We ran r2SCAN+rVV10 on VTe in P4/nmm and found that its net magnetic moment μ is 0.0 μ_B/atom.

We ran r2SCAN+rVV10 on Mg2GeO4 in Imma, #74 and found that its modulus of rigidity (G) is 101 GPa and its Young's modulus of elasticity is 251 GPa. Measurements on Mg2GeO4 (spinel, Fd-3m) find a shear modulus of 110 GPa (single crystal, 298 K).

When a (112)-oriented surface of MoCoB2 in Pnma, #62 (spin-unpolarized) is calculated with r2SCAN meta-GGA, the surface energy per unit area is 2.9 J/m^2.

When hcp Co in P63/mmc (double counting: fixed, kelvin: 600) is calculated with r2SCAN+DMFT at 600 K with a fixed double counting, the share of the density of states projected onto magnetic ions at the poorer gap edge in dynamical mean-field theory (0 if there is no gap or a wide band sets it) is 0.00 %.